Calculations on Ca₂O₆SnTi (P4/mmm) with PBE0 yield a theoretical smallest direct gap of 4.725 eV.
Calculations on Ta4Nb2Ni7 (R-3m) with PBE yield a formation energy of -0.3 eV/atom.